| formula | system | method | remark | result |
|---|---|---|---|---|
| a-In–Ga–Zn–O with cation ratio In:Ga:Zn = 1:1:2 | Ga atom (bonded to 4 O; 2.81 Å from the defect) at an O vacancy holding two H (charge +2; as one H on metal and a hydroxyl; the missing O was bonded to 1 In and 3 Zn; nearest metals Zn at 2.0 Å, Zn at 2.0 Å, In at 2.1 Å, Zn at 2.4 Å and Zn at 3.6 Å) | HSE06 on r2SCAN geometries | such values missed their lab check; a learned potential made the glass | ⁷¹Ga QCC (C_Q) -29.4 MHz |
| amorphous InGaZnO4 of low density (4.75 g/cm³) | O atom (bonded to 2 In, 1 Ga and 1 Zn; 2.57 Å from the defect) at interstitial H (charge -1; as H on metal; nearest metals Zn at 1.7 Å, In at 1.8 Å, Zn at 2.9 Å, In at 3.2 Å and Ga at 3.3 Å) | HSE06 on r2SCAN geometries | such values missed their lab check; a learned potential made the glass; usually not the lowest form at this charge; the sign means little, as η is near 1 | electric quadrupole coupling constant C_Q of the O-17 nucleus 4.04 MHz |
| Cu native-oxide surrogate, Cu2O(100) with 5.6 bridging OH per square nanometer | reaction O-[C4H12NSi]* + Ru(EtCp)2 → O-Ru(EtCp)* + [C4H12NSi]EtCp (Ru(EtCp)2 = bis(ethylcyclopentadienyl)ruthenium) at a full inhibitor layer of bis(dimethylamino)dimethylsilane (bound by SiMe2(NMe2)2 + H* → SiC4H12N* + C2H7N; 1.4 per nm²), 1.43 nm² cell | rev-vdW-DF2//r2SCAN+rVV10 | not checked against measurements; from a constrained structure, not a true saddle | apparent activation energy relative to the separated reactants 3.70 eV; surface reaction barrier starting from the adsorbed state 4.39 eV |
| oxygen vacancy in 2:3:1 amorphous In-Ga-Zn oxide (In:Ga:Zn cation ratio) | 174-atom sample no. 8 | DFT-r2SCAN | a learned potential made the glass; not checked against measurements | average energy across every O site after local relaxation only, relative to the most stable form found, +2 charge state 1.62 eV; site-to-site standard deviation of the energy across all O sites, charge state +2, local relaxation only 0.71 eV |